DFT results

When the band of the antisymmetric C-H stretch of CH3 bonded to N (the higher in wavenumber of 2 such; 11 modes per cell) at the reacting site after the step Hf(NMe2)4 → Hf(NMe2)3* + NMe2* on pristine Ge(100) in the p(2×2) asymmetric-dimer structure (1.3 nm² supercell) is calculated with rev-vdW-DF2 (remark: not checked against measurements; the product may have lower forms), the integrated IR absorption intensity per cell, polarised along the surface normal is 27 km/mol.
When the band of the O-H stretch of hydrogen-bonded OH bonded to two Al (the lower in wavenumber of 2 such; one mode per cell) at the reacting site after the step O-H* + MoOCl4 → O-MoOCl3* + HCl on hydroxylated α-Al2O3(0001) slab bearing 15.3 bridging OH per square nanometer of surface (1.4 nm² supercell) is calculated with DFT (PBEsol) (remark: not checked against measurements; the product may have lower forms), the integrated IR absorption intensity per cell, polarised along the surface normal is 94 km/mol.
We ran DFT (PBEsol) on the band of the symmetric C-H stretch of CH3 bonded to N (one mode per cell) at the reacting site after the step (O)2Hf(NEtMe)2* + H2O → (O)2Hf(NEtMe)(OH)* + HNEtMe (earlier: Hf(NEtMe)4 binds at O-H and loses NEtMe as HNEtMe, then the grafted group loses NEtMe as HNEtMe to another O-H) on SiO2 (amorphous, surface OH: 4.1 nm⁻²) (1.5 nm² supercell) (remark: not checked against measurements; one small patch, and a learned potential made the glass; the product may have lower forms) and found that its integrated IR absorption intensity per cell, polarised along the surface normal is 1.6 km/mol.
We ran r2SCAN+rVV10 on the band of the rock of PH2 bonded to Ge (one mode per cell) at the reacting site after the step PH3(g) → PH2* + H* (at the two atoms of one dimer (bare Ge and bare Ge)) on clean Si(001)-2×1 (2.4 nm² cell) (remark: not checked against measurements; the product may have lower forms) and found that its integrated IR absorption intensity per cell, polarised along the surface normal is 1.4 km/mol.
When the band of the bend of NH bonded to two Si (the lower in wavenumber of 2 such; 3 modes per cell) at the reacting site before the step N-H* + HfI4 → N-HfI3* + HI on β-Si3N4(0001) with NH2 and NH coverages of 6.0 and 6.0 nm⁻² (1.5 nm² supercell) is calculated with r2SCAN+rVV10 (remark: not checked against measurements), the integrated IR absorption intensity per cell, polarised along the surface normal is 0.5 km/mol.
We ran rev-vdW-DF2 on the band of the Mo-O stretch of O bonded to Mo (one mode per cell) at the reacting site after the step O-H* + MoO2Cl2 → O-MoO2Cl* + HCl on hydroxylated (001)-oriented monoclinic HfO2 surface with 7.6 × 10¹⁴ bridging OH/cm² (1.1 nm² supercell) (remark: not checked against measurements; the product may have lower forms) and found that its integrated IR absorption intensity per cell, polarised along the surface normal is 69 km/mol.
When the band of the symmetric C-H stretch of CH3 bonded to N (2 modes per cell) at the reacting site before the step O-H* + O-SiMe2(NMe2)* → (O)2SiMe2* + HNMe2 (earlier: SiMe2(NMe2)2 binds at O-H and loses NMe2 as HNMe2) on InGaZnO4 (amorphous, surface OH: 6.9 nm⁻²) (1.2 nm² supercell) is calculated with rev-vdW-DF2 (remark: not checked against measurements; one small patch, and a learned potential made the glass), the integrated IR absorption intensity per cell, polarised along the surface normal is 26 km/mol.
When the band of the antisymmetric Ti-N stretch of N bonded to Mo and three Ti (mixed with the antisymmetric Ti-N stretch of NH bonded to three Ti; Mo-Cl stretch of Cl bonded to Mo; one mode per cell) at the reacting site after the step N-H* + MoO2Cl2 → N-MoO2Cl* + HCl on TiN(111) with a full layer of NH in place of the next N layer (0.9 nm² supercell) is calculated with rev-vdW-DF2 (remark: not checked against measurements; an idealized termination; the product may have lower forms; less sure, as it couples to atoms that were held), the integrated IR absorption intensity per cell, polarised along the surface normal is 5.9 km/mol.
When the band of the up-and-down vibration of H bonded to three Mo (mixed with the in-plane vibration of H bonded to three Mo; one mode per cell) at the reacting site before the step C5H5* + H* → CpH (earlier: CpH dissociates at a bond to H) on bare Mo(110) (1.1 nm² cell) is calculated with rev-vdW-DF2 (remark: not checked against measurements), the integrated IR absorption intensity per cell, polarised along the surface normal is 0.8 km/mol.
We ran rev-vdW-DF2 on the band of the in-plane vibration of H bonded to three Ru (the lower in wavenumber of 2 such; one mode per cell) at the reacting site after the step BH3 → BH2* + H* on bare Ru(0001) (1.0 nm² cell) (remark: not checked against measurements; the product may have lower forms) and found that its integrated IR absorption intensity per cell, polarised along the surface normal is 0.0 km/mol.
We ran r2SCAN+rVV10 on the band of the scissor of CH2 bonded to C and N (mixed with the antisymmetric deformation of CH3 bonded to C; antisymmetric deformation of CH3 bonded to N; 3 modes per cell) at the reacting site after the step N-H* + Hf(NEtMe)4 → N-Hf(NEtMe)3* + HNEtMe on saturated AlN(10-10) with one Al–NH2 bond per topmost Al and one N–H bond per topmost N (0.9 nm² supercell) (remark: not checked against measurements; noisy force constants; the product may have lower forms) and found that its integrated IR absorption intensity per cell, polarised along the surface normal is 1.2 km/mol.
We ran rev-vdW-DF2 on the band of the umbrella of CH3 bonded to Ir (one mode per cell) at the reacting site before the step Me* → CH2* + H* (earlier: Me is adsorbed alone) on clean Ir(111) (1.0 nm² supercell) (remark: not checked against measurements) and found that its integrated IR absorption intensity per cell, polarised along the surface normal is 0.0 km/mol.
We ran DFT (PBEsol) on the band of the O-H stretch of hydrogen-bonded OH bonded to Ti (the lower in wavenumber of 2 such; 2 modes per cell) on hydroxylated TiO2 (anatase) (001), terminal OH density 4.7/nm² (1.3 nm² supercell) (remark: not checked against measurements; the real surface's full reconstruction is left out) and found that its integrated IR absorption intensity per cell, polarised along the surface normal is 33 km/mol.
When the band of the skeletal bend at CH bonded to two C and Ru (mixed with the antisymmetric Ru-C stretch of CH bonded to two C and Ru; 2 modes per cell) at the reacting site after the step RuCp2 → Ru(C5H5)* + C5H5* on clean Cu(111) (0.9 nm² supercell) is calculated with DFT (PBEsol) (remark: not checked against measurements; the product may have lower forms), the integrated IR absorption intensity per cell, polarised along the surface normal is 0.1 km/mol.